| formula | case | method | remark | Cl 2p3/2 core-electron binding energy shift (ΔCEBE) relative to Cl bound to B in an isolated BCl3 molecule [eV] |
|---|---|---|---|---|
| low-cristobalite SiO2 (101) facet terminated by single silanols at 4.9/nm² | Cl atom (in BCl2; bonded to B; one of 2 alike) of the adsorbed product of the step O-H* + BCl3 → O-BCl2* + HCl, surface coverage 0.61 nm⁻² | HSE06 ΔSCF on r2SCAN+rVV10 geometries | not checked against measurements; the product may have lower forms | -0.95 |